HSE06+D3 predicts that Li2HgSnTe4 (space group I-42m) has an enthalpy of formation of -0.6 eV per atom.
r2SCAN+D4 predicts that Pt$_4$AsTe$_2$ (space group R3m) has an average volume per atom of 21 Å³/atom.
r2SCAN meta-GGA predicts that 3R-ScAgO$_2$ has a bulk modulus of 137 GPa.
DD-r2SCANH with spin-orbit coupling predicts that Rb5SnP3 (space group Pnma) has an E$_g$^dir − E$_g$ (DD-r2SCANH) of 0.00 eV.